Calculated properties

r²SCAN predicts that HfSiAs in P4/nmm has a CIE 1976 lightness of 72, an a* value of -2, a color parameter b* of -6 and a C* of 7. r²SCAN predicts that EuLaH₅ in I4₁md has a CIE 1976 lightness of 48, an a* value of 4, a color parameter b* of -5 and a C* of 6. r²SCAN predicts that Y2Pd3Ag2 in C2/m has a CIE 1976 lightness of 71, an a* value of 2, a color parameter b* of 3 and a C* of 3. r²SCAN gives NiMgCa₂Ba in P4/mmm a CIE 1976 lightness of 78, an a* value of 1, a color parameter b* of 4 and a C* of 4.